Computed values

formula	space group	case	theory	remark	result
gaseous B(SH)2⁺	-	singlet, cation of: bis(sulfanyl)boron	ωB97X-D3(BJ)	-	B partial atomic charge (Hirshfeld) 0.29 e; Hirshfeld charge per sulfanyl ligand 0.36 e
Ru–ring bond cleavage in adsorbed Ru(cyclo[CCHCHCHCH]) on Ru(10-11), giving Ru* and cyclo[CCHCHCHCH]*	-	-	rev-vdW-DF2	this method missed its lab check	activation energy (E_a) relative to the adsorbed reactant state 0.66 eV
H-terminated 4H-SiC(0001) (one H per surface Si atom)	-	etch step (*C)3SiF + HF(g) → (*C)2SiF2 + *CH (HF breaking the Si-C back bond), computational cell spanning 0.98 nm² in the surface plane	transition-state theory on r2SCAN+rVV10	this method missed its lab check on barriers; on the hexagonally stacked one of this polytype's two terraces	log10 of the rate of passage through the TS in s⁻¹ per free site from the gas-phase reactant at 1 Torr and 25 °C -35.2; log10 of the rate of passage through the TS in s⁻¹ per free site from the gas-phase reactant at 1 Torr and 250 °C -19.1; log10 of the rate of passage through the TS in s⁻¹ per free site from the gas-phase reactant at 1 Torr and 600 °C -10.4; decadic logarithm of the barrier-crossing rate constant in s⁻¹ from the adsorbed state at 25 °C -29.7; decadic logarithm of the barrier-crossing rate constant in s⁻¹ from the adsorbed state at 250 °C -12.2
amorphous In-Ga-Zn oxide (In:Ga:Zn = 1:3:2)	-	In atom (neighbours O at 2.10, 2.14, 2.15, 2.18 and 2.19 Å; nearest metal Ga at 3.01 Å; 2.41 Å from the defect) at an O vacancy (charge +1; the missing O was bonded to 3 In and 1 Ga; nearest metals Ga at 1.8 Å, In at 2.4 Å, In at 2.5 Å, In at 2.6 Å and Zn at 3.0 Å)	r2SCAN	not checked against measurements; a learned potential made the glass; this method's Ga and In couplings were 30 to 70% too small in two measured radicals; the isotropic part lacks core polarization; this form is never the stable one in HSE06	¹¹⁵In isotropic hyperfine coupling constant 272 MHz; smallest-magnitude eigenvalue of the In-115 hyperfine matrix 263 MHz; A_mid(¹¹⁵In) (hyperfine principal value of intermediate magnitude) 263 MHz; largest-magnitude principal value of the ¹¹⁵In hyperfine tensor 291 MHz
a shorted capacitor of tetragonal (P4mm) BaTiO3 (001) between Pt(001) electrodes	-	17 cation planes thick, ending in TiO2, fcc Pt strained to fit the film, abrupt single-domain model, at the interface that the polarization points away from	r2SCAN+rVV10	not checked against measurements	d_int (last cation plane of the film to first plane of the electrode) 2.13 angstrom; buckling of the first electrode layer 0.00 angstrom; total Bader charge in the interface-side half of the electrode slab 0.34 e/nm²; average net Bader charge of the outermost O in the film -1.14 e; maximum O–cation rumpling at the film's termination (positive for O outward) 0.02 angstrom
hydroxyl-terminated α-Al2O3(0001), 15.3 bridging OH per nm²	-	reaction O-H* + SiH(NMe2)3 → O-SiH(NMe2)2* + HNMe2 (first ligand exchange), cell cross-section 1.37 nm² parallel to the surface	r2SCAN+rVV10	-	net charge of the reacting O atom from Bader analysis of the transition state -1.61 e; net charge of the reacting H atom from Bader analysis of the transition state 0.54 e; net charge of the reacting Si atom from Bader analysis of the transition state 3.08 e; net charge of the reacting N atom from Bader analysis of the transition state -1.38 e
N_Si defect 0.3 Å beneath the Ni/Si-terminated (111) surface of NiSi	-	cell edges b₀ < a₀ < c₀, N sits off the site in the optimized structure	rev-vdW-DF2	this method missed its lab check on pure metals	substitutional incorporation energy (N source: gaseous NH3 minus 3/2 H2, Si sink: crystalline Si) 1.79 eV; energy change on moving the impurity to this site from an equivalent site 4.9 Å below the surface -2.05 eV
diamond cubic Si	Fd-3m	Al on Si's site next to interstitial Ni, charge 0, spin 1/2, about Cs symmetry, nucleus: Si with 4 Si at 2.36 Å, 5.88 Å from the atom with the most spin, mean of 2 alike	PBEsol on HSE06 geometries	the isotropic part lacks core polarization	Fermi-contact hyperfine coupling a for silicon-29 -9.16 MHz; ²⁹Si anisotropic hyperfine parameter b (with A∥ = a + 2b) -2.51 MHz
Me3Ga on the clean (110) face of GaAs	-	molecularly adsorbed at 0.74 per nm²	r2SCAN+rVV10	at best metastable, as a reacted form is lower in r2SCAN+rVV10	sum of the net atomic Bader charges over the adsorbate -0.09 e; adsorption-induced vacuum level shift -0.03 eV
HBr-covered MgO(100) (5.7 HBr/nm², initially bare)	-	removal of one surface atom as H2O(g), simulation cell with a 1.41 nm² cross-section parallel to the surface	RPBE//r2SCAN+rVV10	not checked against measurements; a rebuilt layer, which a real surface needn't reach; an upper bound	minimum removal energy over the sites sampled, any ligands coming from the surface 1.22 eV
Si(001)–SiO2 interface model 4	-	O atom (bonded to 2 Si at 1.57 to 1.74 Å with an angle of 154°; 3.5 Å from the defect's centre; 4.7 Å into the amorphous SiO2 from the interface) at an O dangling bond (backed by one Si) (charge -1; 3.1 Å into the amorphous SiO2 from the interface) in a stack	HSE06 ΔSCF	atoms' shifts narrowly missed their lab check; one small model of the interface	O 1s binding energy shift relative to the average inside the defect-free amorphous SiO2 -2.48 eV
molybdenum phosphide	P-6m2	freestanding (10-10) thin film (t = 0.84 nm), non-symmetric slab, 6 layers of atoms, phosphorus-terminated upper face decorated with ordered fluorine adatoms at an areal density of 9.7 nm⁻²	r2SCAN	-	F height above the topmost atom of the film 1.59 angstrom; shortest F–P adsorbate–substrate distance 1.59 angstrom
H/O/TiN(111) with a full O layer on the next-layer N sites and an H:O ratio of 1:3, H sitting on O	-	reaction O-H* + Zr(NMe2)4 → O-Zr(NMe2)3* + HNMe2 (Zr(NMe2)4 = tetrakis(dimethylamido)zirconium), 0.93 nm² surface unit cell, gas-phase pressure of 10 Pa	transition-state theory on optB88-vdW//r2SCAN+rVV10	r2SCAN+rVV10 missed its lab check on sticking probabilities; a lower, reacted state exists; from a constrained structure, not a true saddle; with estimated vibrations	log10 of net reaction events per site per second at 150 °C, disregarding competing reactions 4.2; log10 of net reaction events per site per second at 250 °C, disregarding competing reactions 4.1; log10 of net reaction events per site per second at 350 °C, disregarding competing reactions 4.1; log10 of net reaction events per site per second at 450 °C, disregarding competing reactions 4.1
gas-phase ion-pair formation e⁻ + HfCl2(OEt) → HfCl(OEt)⁺ + Cl⁻ + e⁻	-	-	ωB97M-V//ωB97X-D3(BJ)	not checked against measurements	thermochemical onset at 0 K 8.33 eV
fcc Rh/CsCl-type IrAl interface with (111)/(110) orientation	-	stack given from the bottom up, 10/5 in-plane cell matching, maximum strain 2.7%, parallel close-packed rows	RPBE	the same calculation in r2SCAN missed its lab check; an idealized interface	work of adhesion between lower Rh and upper IrAl 3.29 J/m²
Hf0.5Zr0.5O2 in the tetragonal P42/nmc structure with La replacing 12.5% of the cations, charge-balanced by vacancies on 3.12% of the O sites	-	fully relaxed, single Hf14Zr14La4O62 SQS	r2SCAN+rVV10	the tetragonal cell is distorted, and is tetragonal only on average	mean Born effective charge on La atoms 4.22 e; mean Born effective charge on Hf atoms 5.23 e; mean Born effective charge on Zr atoms 5.37 e; mean Born effective charge on O atoms -2.67 e
an isolated pair of neutral Zn and Ge atoms	-	lowest electronic state found, the interaction energy over the bare nuclei's repulsion	scalar-relativistic r2SCAN	not checked against measurements	screening function Φ(R = 2 Å) -3.77e-05; screening function Φ(R = 2.2 Å) -0.000142
initially bare Si0.5Ge0.5(100), with buckled dimers (p(2×2)), after adsorbing 1.6 HCl per nm²	-	simulation cell with a 1.23 nm² cross-section parallel to the surface	r2SCAN+rVV10	from a provisional projection; one random arrangement of the alloy	average Ge-Si back-bond ICOHP before surface modification (bonds that stay intact, surface Ge that receives 1 added H) -4.84 eV; ICOHP_avg,after of retained Ge–Si back bonds for surface Ge coordinated by 1 added H -5.20 eV
Ti substituting for Si at the (131) twin boundary in C54 TiSi2	-	2.74 solute atoms per nm², with a the shortest axis and c the longest	LAK + Landauer transport	the same calculation in r2SCAN missed its lab check on pure metals' clean boundaries; may not be converged	ΔRA relative to the clean boundary 0.8 fΩ m²; area-normalized resistance 2.71 fΩ m²; average reflection probability R 63.0 %; G/A (Landauer) 0.2324 ×10¹⁵ S/m²
Ta(CH3OH)(CH3O)N_ad on N-term. ε-TaN(10-11)	-	-	rev-vdW-DF2	-	Ta–N bond length in the adsorbate 1.88 angstrom
monoclinic ZrO2, space group P21/c, with Ce substituted on 3.12% of the cation sublattice	-	fully relaxed, single Zr31CeO64 SQS	r2SCAN	-	smallest of the three pseudocubic lattice parameters 5.168 angstrom; length of the middle pseudocubic axis 5.234 angstrom; longest pseudocubic lattice constant 5.344 angstrom
wurtzite Al0.67Sc0.33N with La on 8.33% of the cation sites	-	(0001) film at -3% biaxial strain, one quasi-random Al28Sc16La4N48 cell	r2SCAN+rVV10	not checked against measurements	piezoelectrically stiffened longitudinal sound velocity along the c axis 8.49 km s⁻¹
baddeleyite (zirconium dioxide)	-	V_O-mediated N_O diffusion, path: the lowest for long-range travel along one line, charge -1	r2SCAN	not checked against measurements	E_m 2.71 eV
amorphous Ga2O3 (a-Ga2O3)	-	O atom (neighbours Ga at 1.87 Å (which has 4 O), Ga at 1.88 Å (5 O), Ga at 1.89 Å (4 O); 2.4 Å from the defect) at an O vacancy (charge 0; the missing O was bonded to 4 Ga; nearest metals Ga at 1.5 Å, Ga at 1.8 Å, Ga at 2.3 Å, Ga at 2.3 Å and Ga at 3.4 Å), spectral broadening 1 eV, measured ZnO peak used as the energy calibration standard	r2SCAN with a full core hole	not checked against measurements; a learned potential made the glass	O K-edge XANES peak height (absolute cross section, peak 1 of 3) 1.38 Mb; cross section at the 2nd of 3 maxima in the O K-edge NEXAFS 0.95 Mb; O K-edge XANES peak cross-section (peak 3 of 3) 0.55 Mb